Simulation summary

- α-cristobalite SiO2(101) with 4.9 single silanols per nm², band of the O-H stretch of weakly hydrogen-bonded OH bonded to Hf and Si (mixed with the O-H stretch of hydrogen-bonded OH bonded to Si; one mode per cell) at the reacting site after the step O-HfCl3* + glycol → O-HfCl2(OCH2CH2OH)* + HCl (earlier: HfCl4 binds at O-H and loses Cl as HCl), 1.6 nm² cell: DFT (PBEsol) (remark: such values missed their lab check in r2SCAN+rVV10; another conformer than in r2SCAN+rVV10; the product may have lower forms) harmonic frequency 3583 cm^-1
- monoclinic HfO2 [P21/c], Nb on Hf's site, charge 0, spin 1/2, about C1 symmetry: PBEsol on HSE06 geometries spin population summed over all Hf atoms 0.08 electrons, spin population summed over all Nb atoms 0.69 electrons, spin population summed over all O atoms 0.23 electrons